Computed values

formula, space group, functional, remark, result
BaCdGe, #194, r²SCAN, "metallic, and in good metals electrons carry most of the heat", "bulk-to-shear modulus ratio 1.40; P-wave velocity VP 3.67 km/s; transverse wave speed cT 2.22 km/s; vm 2.45 km/s; Debye temperature θD 233 K; κph,min 0.46 W/mK"
Sr3CaZn, #12, r²SCAN, -, net magnetization 0.0 Bohr magnetons per atom
Sc3OsC3, #63, r²SCAN, -, electronic density of states N(EF) with SO coupling 0.53 per eV per atom; atomisation energy per atom including spin-orbit effects 6.67 eV atom⁻¹
Sc12Ni6Te, #204, r²SCAN, -, absorption cross section per unit volume of a small sphere in water from 400 to 700 nm 16 μm²/μm³; absorption cross section per unit volume of a small sphere in water from 700 to 1350 nm 5.7 μm²/μm³